At the r2SCAN molecular dynamics level, the recoil ejection of H2O from the surface of OH-terminated a-Al₂O₃, reconstructed, then dosed with HF at 5.4 nm⁻² (H₂O launched outward along the normal with 1.136 eV, all its atoms at one velocity, no covalent anchoring, O sitting 0.96 Å lower than the highest atom, cell area 1.11 nm², 0 K, one run) (remark: may be off, as the trajectory didn't conserve energy well; a learned potential made the glass) shows a rise of the H2O (at 16.3 fs) of 0.54 Å, a rise of the H2O (at 32.8 fs) of 1.01 Å, a rise of the H2O (at 52.3 fs) of 1.51 Å, a rise of the H2O (at 74.8 fs) of 2.02 Å, a rise of the H2O (at 98.8 fs) of 2.52 Å and a rise of the H2O (at 125.8 fs) of 3.02 Å.